DFT results

We ran PET-MAD-S 1.6 (machine-learned potential) on TaSi4C5 (#44) and found that its enthalpy of formation is -0.17 eV/atom.

We ran optB88-vdW on In3GaAl2N6 (#156) (remark: doubtful: it includes the strain energy of another functional's geometry) and found that its enthalpy of formation is -0.54 eV/atom.